First-principles data

Q: What does DFT-PBEsol give for orthorhombic YSc₃InN₅ in Imm2, #44?
A: The atomic volume is 12.1 Å3/atom.

Q: What does DFT-PBEsol give for Al3P2As in P3m1?
A: The ΔH_f is -0.52 eV per atom.

Q: What does PBEsol+D3 give for orthorhombic CuSiSO₂ in Pmc2₁, #26 (external pressure of 2 GPa) (remark: doubtful: the run may have ended in a false, metastable or unconverged electronic or spin state)?
A: The largest atomic spin magnetic moment is 0.000 μB.

Task: estimate the r²SCAN+SOC result for tetragonal ordered AgIn₂.₅Al₀.₅ in I4/mmm, #139.
Answer: atomic volume 22.2 Å3/atom

Task: estimate the DFT-HSE06 result for orthorhombic La₂NiSi₃ in Pmm2, #25 (at the lattice parameters of Sr₂NiSi₃).
Answer: theoretical bandgap 0.00 eV

Q: What does OFR2 give for orthorhombic Ti₂Nb₂CN₃ in Imm2, #44?
A: The theoretical bandgap is 0.00 eV.

Q: What does DFT-r2SCAN give for monoclinic ordered InAs₀.₅P₀.₅ in Cm, #8?
A: The ΔH_f is -0.37 eV per atom.

Q: What does rev-vdW-DF2 give for Pb3ZnSnTe5 in R3m?
A: The atomic volume is 32.9 Å3/atom.

Q: What does DFT-PBEsol give for hexagonal BaCu₂ in P6/mmm, #191?
A: The Debye characteristic temperature from elastic data is 211.9 K.

Q: What does DFT-HSE06 give for Ga3BN3As in P3m1 (remark: without LO-TO splitting)?
A: The ω_max(Γ) is 937 cm^-1.

Q: What does DFT-r2SCAN give for HfSc3Ga4Sb4 in I4mm?
A: The lattice parameter along the a axis is 5.701 Å, the c lattice constant is 16.18 Å, the ρ is 6.815 g/cm3, the mean nearest-neighbour (NN) spacing is 2.860 Å and the average distance from Sc to its 9 nearest neighbors is 2.999 Å.

Q: What does r²SCAN+SOC give for tetragonal SrCa₂Au₃ in P4/mmm, #123 (at the lattice parameters of SrCa₂Zn₃)?
A: The near-Fermi-level density of states (DOS, window half-width ≈ 0.2 eV) is 0.645 states/eV per atom.